Simulation summary

compound & system & method & remark & binding energy of occupied level 19, counted from the highest, with levels of like energy grouped [eV] & binding energy of occupied level 20, counted from the highest, with levels of like energy grouped [eV] & binding energy of occupied level 21, counted from the highest, with levels of like energy grouped [eV] & binding energy of occupied level 22, counted from the highest, with levels of like energy grouped [eV] & binding energy of occupied level 23, counted from the highest, with levels of like energy grouped [eV] & binding energy of occupied level 24, counted from the highest, with levels of like energy grouped [eV] \\
\hline
gaseous CoCl2(PH3) & name: dichloro(phosphine)cobalt & G0W0@ωB97X-D3(BJ)//ωB97X-D3(BJ) & not checked against measurements & 14.6 & 15.0 & 15.1 & 15.6 & 15.6 & 22.8 \\